Calculated properties

With GGA-PBEsol, we obtain for the band of the bend of SiH bonded to three Si (the higher in wavenumber of 2 such; one mode per cell) at the reacting site after the step Si2H5* → SiH* + SiH4(g) (at two bonded surface atoms (Si-Si2H5 and Si-H)) on (110)-oriented silicon with hydrogen surface termination outside the reaction site (cell covering 1.3 square nanometres) (remark: not checked against measurements; the product may have lower forms) an absolute IR intensity A per cell (E-field perpendicular to the surface) of 0.1 km/mol.

Calculations on the band of the bend of OH bonded to Si (the 3rd highest in wavenumber of 3 such; 4 modes per cell) at the reacting site before the step O-H* + SiMe3Cl → O-SiMe3* + HCl on amorphous SiO₂ surface with 4.1 OH groups per nm² (cell covering 1.5 square nanometres) with r2SCAN+rVV10 (remark: not checked against measurements; one small patch, and a learned potential made the glass) yield an absolute IR intensity A per cell (E-field perpendicular to the surface) of 110 km/mol.